DFT results

| Crystal | Space group | System | Theory | Result |
|---|---|---|---|---|
| hexagonal Mg$_5$Ni | #189 | Ca substituting for Mg (next to 10 Mg and 2 Ni), 1 out of 30 | hybrid DFT (HSE06) | mean density of states in a window of roughly ±0.4 eV centred on E$_F$ 0.340 states/eV per atom |
| rhombohedral NiAgCu$_3$ (11-20) surface | #160 | 7.8 Å slab | r²SCAN+rVV10 | net magnetic moment μ 0.1 μB/atom |
| tetragonal Ni$_4$Cu$_3$Zn (100) surface | #139 | 4.0 Å slab | hybrid DFT (HSE06) | theoretical VBM–CBM gap 0.0 eV |
| cubic Zr$_4$Co$_7$Ge$_6$ | #229 | Mn substituting for Zr, 12.5% Mn doping | PBEsol+DMFT | largest screened d-shell local moment in the paramagnetic phase 3.552 μ_B; largest instantaneous d-shell magnetic moment 3.702 μ_B |
| Ti4Mo3 | Cm | - | DFT (r2SCAN) | volume 16 Å^3/atom |
| orthorhombic TaWMo$_4$RuIr | #25 | - | DFT (r2SCAN) | compression modulus 289 GPa |
| PdAuIn | R-3m | - | DFT-PBEsol | lowest q = 0 optical phonon frequency ν$_{opt}$ (minus sign if imaginary) 59.74 cm^-1 |
| trigonal Hf$_2$Zr$_2$SSe$_7$ | #156 | Te substituting for Se (site 2 of 7), 1 out of 28 | PET-OMAD-S+D3(BJ) (machine-learned potential) | substitutional energy 0.7 eV |